[GGA-PBEsol] AuInSe2, two-dimensional crystal (remark: doubtful): work function = 4.52 eV
[HSE06@PBE] calcite-type InBO3, neutral B vacancy, supercell size: 40 atoms: calculated gap between filled and empty levels = 1.714 eV, net spin moment of the cell = 3 μB, largest spin moment on one atom = 0.545 μB
[RPBE] fcc Co(001) surface, film 3.5 angstroms in thickness: net magnetic moment = 1.86 μB per atom
[r²SCAN] orthorhombic KCNS(010) surface, film 9.9 angstroms in thickness: surface energy = 0.21 J/m²
[GGA-PBEsol] Zr2NbCN2 (Imm2): density of states within about 0.4 eV of the Fermi level = 0.333 states/eV per atom
[HSE06@PBE] Rb4STe (R-3m): calculated widest gap near the Fermi level = 2.519 eV, calculated gap between filled and empty levels = 2.519 eV
[GGA-PBEsol] Th (Fm-3m): bulk modulus = 61 GPa [experiment: bulk modulus 54.3 GPa (measurement temperature between 1 and 300 K)]
[GGA-PBE] ordered Cs0.5Rb0.5I(11-20) surface (R-3m), film 5.4 angstroms in thickness: calculated band gap = 3.71 eV
[r²SCAN+D3(BJ)] GaNbS2Se2 (Pm), neutral S vacancy (2-fold site), supercell size: 24 atoms: mean outward shift of the defect site's first shell of neighbours = 0.595 Å, largest shift of a host atom = 0.772 Å
[DFT-LDA] Rb2PdTe2(100) surface (Immm), film 4.0 angstroms in thickness: mean distance to the nearest neighbour = 2.815 Å, distance between the film's outermost nuclei = 2.767 Å, shortest distance between two atoms = 2.505 Å
[MACE-MPA-0+D3(BJ) (machine-learned potential)] ordered W0.5Mo0.5S2 (R3m), P at the S position (site 4 of 4), substitution level 1/16: substitution energy = 1.53 eV
[GGA-PBE] SrZn2AsSb(11-20) surface (P3m1), film 4.3 angstroms in thickness: ionization potential = 4.23 eV
[GGA-PBEsol] ordered CaSi0.25Ge1.75 (R3m): formation energy = -0.50 eV per atom
[rev-vdW-DF2] orthorhombic GeS (Pnma), two-dimensional crystal, 3-layer: mean distance to the nearest neighbour = 2.440 Å, height between the outermost atoms = 13.12 Å, mean spacing of the layers = 5.252 Å
[r²SCAN+rVV10] Cd7S5Se2 (R3m), neutral Cd vacancy (site 4 of 7), 42-atom cell (remark: doubtful: the moment doesn't fit the electron count, so bands are partly filled on this k-mesh): net spin moment of the cell = 1.628 μB, largest spin moment on one atom = 0.227 μB
[r²SCAN+rVV10] MoTaSTe3 (P3m1), Bi at the Te position (site 3 of 3), 16.7% Bi substitution (remark: doubtful): density of states within about 0.4 eV of the Fermi level = 0.588 states/eV per atom